Calculations on Al lattice sites left vacant at random in Al2La (Fd-3m) (9% of Al sites, equivalent to 5.9 per 100 total lattice sites) with PBEsol yield a typical d_NN(La–La) of 3.44 angstrom, a typical distance d(La–Al) to the closest Al atom of 3.29 angstrom and a typical d_NN(Al–Al) of 2.81 angstrom.